DFT-PBE predicts that a (100) slab of zirconium hafnium selenide (ZrHfSe₄) in I-4m2, no. 119 (10.5 Å film) has a calculated smallest direct gap of 0.785 eV.
DFT-PBEsol gives the (010) surface of brookite TiO2 in Pbca (4.6 Å film) a calculated smallest direct gap of 3.447 eV. Measurements on bulk TiO2 (brookite, Pbca) find a band gap of 3.0 eV.
DFT (r2SCAN) predicts that cubic sodium sulphide(111) (15.1 Å film) has a calculated smallest direct gap of 2.987 eV.
DFT-PBE predicts that Si₃C₂Ge(100) in C2, no. 5 (15.2 Å film) (remark: doubtful: the gap is so narrow that the bands may be crossed or inverted) has a calculated smallest direct gap of 0.090 eV.